compound  symmetry  method  remark  magnetization M [μ_B/atom]
K3SrF5  Cmc21  r2SCAN  -  0.00
BaCrO6RuSr  F-43m  r2SCAN  -  0.00
Fe5GeZr  Cmcm  r2SCAN  -  1.25
As2Mn2Sr  P-3m1  r2SCAN  -  0.00
NbO4Ru  I4_1md  PBEsol  the magnetic order is undecided  0.11
Al2As4W  Pmn2_1  r²SCAN+rVV10  -  0.00
YCuOSe  P4/nmm  r2SCAN  -  0.00
Co3V5Y  Pmma  r2SCAN  -  0.23
HgNi8O9  R-3m  r²SCAN+U  -  0.00
Ga2RuO7  Pa-3  r²SCAN+rVV10  -  0.00
CrMnNbNiTi  P4/mmm  r2SCAN  the magnetic order is undecided  0.56
Ca3RhBi3  P-6m2  r2SCAN  -  0.00
OSSn  Pca2_1  r²SCAN+rVV10  -  0.00
AuScSi  F-43m  r²SCANh  -  0.00
As2Mn5Pt  Amm2  r²SCAN+rVV10  the magnetic order is undecided  0.00
(C2N2)(Cl2)  R-3m  HSE06+D3  -  0.00